First-principles data

Crystal  Symmetry  System  Method  Magnetization M [μ_B/atom]
RuTi2O6  P312  -  HSE03  0.22
Fe5Co4Si3  Imm2  -  PBEsol  1.28
Fe2Si  P-3m1  -1.6% uniaxial strain along [0001]  HSE06  1.43
Fe3Cu4  R3  on the lattice of Fe3Ni4  HSE06  1.30
V3Te4  C2/m  -  PBEsol  0.29
NbMnNi2  I4/mmm  spins 120° spiral  rVV10  0.00
Ti2Ru  P-3m1  -  HSE06  0.49
WCo3  P4/mmm  -  vdW-DF2  0.88